Formula & Symmetry & Functional & Result \\
\hline
rhombohedral AgIrF$_6$ & R$\bar{3}$, #148 & DFT (r2SCAN) & Ir-projected spin moment magnitude from a calculation with spin-orbit coupling 0.68 μ_B \\
rhombohedral K$_4$ScPu$_3$O$_8$ & R$\bar{3}$m, #166 & DFT (r2SCAN) & Pu-projected spin moment magnitude from a calculation with spin-orbit coupling 4.19 μ_B; total spin moment (SOC included) 14.55 μB per formula unit \\
LiPb2OsO6 & I4/m & DFT (r2SCAN) & Os-projected spin moment magnitude from a calculation with spin-orbit coupling 0.32 μ_B \\
monoclinic Na$_2$CuHgF$_6$ & P2$_1$/c, #14 & r²SCAN+U & Cu-projected spin moment magnitude from a calculation with spin-orbit coupling 0.79 μ_B \\
monoclinic CrSnSe$_3$ & P2$_1$/m, #11 & r²SCAN+rVV10 & Cr-projected spin moment magnitude from a calculation with spin-orbit coupling 2.98 μ_B \\
monoclinic Ag$_2$HgTcF$_8$ & P2/m, #10 & DFT (r2SCAN) & Tc-projected spin moment magnitude from a calculation with spin-orbit coupling 1.72 μ_B \\
rhombohedral Ba$_3$AgUS$_6$ & R$\bar{3}$c, #167 & r²SCAN+rVV10 & U-projected spin moment magnitude from a calculation with spin-orbit coupling 1.07 μ_B \\
Rb2CrU2Se6 & C2/m & r²SCAN+rVV10 & Cr-projected spin moment magnitude from a calculation with spin-orbit coupling 3.18 μ_B; U-projected spin moment magnitude from a calculation with spin-orbit coupling 2.14 μ_B; total spin moment (SOC included) 7.77 μB per formula unit \\
PuSnO & P4/nmm & DFT (r2SCAN) & Pu-projected spin moment magnitude from a calculation with spin-orbit coupling 4.09 μ_B; total spin moment (SOC included) 4.70 μB per formula unit \\
orthorhombic Au$_2$Cl$_3$ & Fdd2, #43 & r²SCAN+rVV10 & Au-projected spin moment magnitude from a calculation with spin-orbit coupling 0.22 μ_B \\
CuMgPu2O8 & Cmmm & r²SCAN+U & Cu-projected spin moment magnitude from a calculation with spin-orbit coupling 0.62 μ_B; Pu-projected spin moment magnitude from a calculation with spin-orbit coupling 1.78 μ_B \\
Tl3Cd2VF9 & P-3m1 & r²SCAN+U & V-projected spin moment magnitude from a calculation with spin-orbit coupling 2.27 μ_B; total spin moment (SOC included) 3.00 μB per formula unit \\
hexagonal Ta$_2$Fe$_3$Pt & P6$_3$/mmc, #194 & DFT (r2SCAN) & Fe-projected spin moment magnitude from a calculation with spin-orbit coupling 2.67 μ_B \\
tetragonal Ti$_4$GeBi$_2$ & I4/mcm, #140 & DFT (r2SCAN) & Ti-projected spin moment magnitude from a calculation with spin-orbit coupling 0.53 μ_B \\
Ni2PdPt2 & C2/m & DFT (r2SCAN) & Ni-projected spin moment magnitude from a calculation with spin-orbit coupling 0.97 μ_B; Pd-projected spin moment magnitude from a calculation with spin-orbit coupling 0.28 μ_B; Pt-projected spin moment magnitude from a calculation with spin-orbit coupling 0.36 μ_B; total spin moment (SOC included) 2.75 μB per formula unit \\
MnCr2SnO6 & R3 & r²SCAN+U & Mn-projected spin moment magnitude from a calculation with spin-orbit coupling 4.14 μ_B; Cr-projected spin moment magnitude from a calculation with spin-orbit coupling 2.44 μ_B; total spin moment (SOC included) 1.00 μB per formula unit \\
BaOsF6 & R-3 & DFT (r2SCAN) & Os-projected spin moment magnitude from a calculation with spin-orbit coupling 0.94 μ_B; total spin moment (SOC included) 1.87 μB per formula unit \\
orthorhombic LiMgIrO$_4$ & Imma, #74 & DFT (r2SCAN) & Ir-projected spin moment magnitude from a calculation with spin-orbit coupling 0.78 μ_B \\
cubic MoMnIrSi & F$\bar{4}$3m, #216 & DFT (r2SCAN) & Mo-projected spin moment magnitude from a calculation with spin-orbit coupling 0.80 μ_B; Mn-projected spin moment magnitude from a calculation with spin-orbit coupling 3.03 μ_B; total spin moment (SOC included) 2.08 μB per formula unit \\
TlPuGeS4 & P-1 & r²SCAN+rVV10 & Pu-projected spin moment magnitude from a calculation with spin-orbit coupling 4.58 μ_B; total spin moment (SOC included) 4.85 μB per formula unit \\
orthorhombic CsPuTeO$_6$ & Imma, #74 & DFT (r2SCAN) & Pu-projected spin moment magnitude from a calculation with spin-orbit coupling 2.52 μ_B \\
monoclinic BaNiPuO$_6$ & P2$_1$/c, #14 & r²SCAN+U & Ni-projected spin moment magnitude from a calculation with spin-orbit coupling 0.99 μ_B; Pu-projected spin moment magnitude from a calculation with spin-orbit coupling 1.05 μ_B; total spin moment (SOC included) 1.00 μB per formula unit \\
LiNpSb2O8 & Cmmm & DFT (r2SCAN) & Np-projected spin moment magnitude from a calculation with spin-orbit coupling 1.67 μ_B; total spin moment (SOC included) 1.90 μB per formula unit \\
tetragonal Zr$_5$TiAu$_2$ & P$\bar{4}$m2, #115 & DFT (r2SCAN) & Ti-projected spin moment magnitude from a calculation with spin-orbit coupling 0.65 μ_B \\